Simulation summary

Sc impurity in the bcc-Mo Σ3(110) twist GB, one solute atom per 0.84 nm² by GGA-PBEsol (remark: the same calculation in r2SCAN missed its lab check) → segregation energy at the most stable site, relative to a substitutional site in bulk Mo (negative = favorable segregation) 0.15 eV